Simulation summary

DFT (r2SCAN) predicts that Li4As3PSe8 (Cm) has a LiAsSe$_2$–LiPSe$_2$ mixing energy (C2/m endmembers as reference) of 0.825 meV/atom.